DFT results

Within SCAN, ZnAg₂Ge [Fm3̄m] is found to have a density of states within about 0.2 eV of the Fermi level of 0.297 states/eV per atom and a mean Fermi velocity of 9.701 10⁵ m/s. ordered Zr₀.₇₅Ti₀.₂₅N [R3̄m] (+3.6% [11̄00]/[0001] shear strain) was studied in DFT-PBE, where its density of states within about 0.2 eV of the Fermi level equals 0.359 states/eV per atom, its energy relative to the unstrained cell equals 8.329 meV/atom and its shear stress equals 6.378 GPa. A nanosheet of Mo₂ReS₃Se₃ (both in-plane lattice constants changed by +0.75%) was studied in r2SCAN+rVV10 (remark: doubtful: the average over energy may be far from the value at the Fermi level itself, and can even change the other way), where its density of states within about 0.2 eV of the Fermi level equals 0.401 states/eV per atom. L12 NbRh₃ was studied in DFT-r2SCAN, where its density of states within about 0.2 eV of the Fermi level equals 0.517 states/eV per atom and its mean Fermi velocity equals 5.586 10⁵ m/s. MgZrBi₂ [R3̄m] (uniaxial ε_[0001] = +1%, ε⊥ = 0) was studied in DFT-r2SCAN, where its density of states within about 0.2 eV of the Fermi level equals 0.350 states/eV per atom and its mean Fermi velocity equals 5.195 10⁵ m/s. Within DFT-PBE, ordered Sn₀.₅Ge₀.₂₅Si₀.₂₅ [R3m] is found to have a density of states within about 0.2 eV of the Fermi level of 0.198 states/eV per atom and a mean Fermi velocity of 5.136 10⁵ m/s. Within DFT (LDA), AsGaSe₂Te [R3m] is found to have a density of states within about 0.2 eV of the Fermi level of 0.173 states/eV per atom. TaNbAsBi [Imm2] (under an applied pressure of 7.5 GPa) was studied in DFT-PBEsol, where its density of states within about 0.2 eV of the Fermi level equals 0.244 states/eV per atom and its mean Fermi velocity equals 4.311 10⁵ m/s. Within DFT-r2SCAN, Nb3C2 [P63/mmc] (on the lattice of Zr3C2) is found to have a density of states within about 0.2 eV of the Fermi level of 0.862 states/eV per atom. Within DFT-PBEsol, Co₅NiSi₃ [Amm2] is found to have a density of states within about 0.2 eV of the Fermi level of 0.918 states/eV per atom, a spin polarisation near the Fermi level of -43.50 % and a largest spin moment on one atom of 0.941 μB. TaVWN₃ [Amm2] (under an applied pressure of 3 GPa) was studied in DFT-r2SCAN, where its density of states within about 0.2 eV of the Fermi level equals 0.409 states/eV per atom. layered LiTiO2 [R-3m] (on the lattice of LiMoO2) was studied in AM05, where its density of states within about 0.2 eV of the Fermi level equals 0.305 states/eV per atom and its mean Fermi velocity equals 4.794 10⁵ m/s. CoNi₂Si₆ [Immm] was studied in DFT-PBE, where its density of states within about 0.2 eV of the Fermi level equals 0.162 states/eV per atom. Within DFT-PBE, FeCoPtNi [P4mm] is found to have a density of states within about 0.2 eV of the Fermi level of 0.894 states/eV per atom, a mean Fermi velocity of 2.683 10⁵ m/s, a spin polarisation near the Fermi level of -63.36 % and a largest spin moment on one atom of 2.812 μB. Within DFT-PBE, TiTa3NbC5 [R3m] (+0.75% biaxial strain in the (10-10) plane) is found to have a density of states within about 0.2 eV of the Fermi level of 0.314 states/eV per atom, an energy relative to the unstrained cell of 2.343 meV/atom and a mean in-plane stress, positive in tension of 4.543 GPa. Within WC, Hf₂TiMoC₄ [C2/m] (uniaxial strain ε = -0.5% along [010]) is found to have a density of states within about 0.2 eV of the Fermi level of 0.351 states/eV per atom.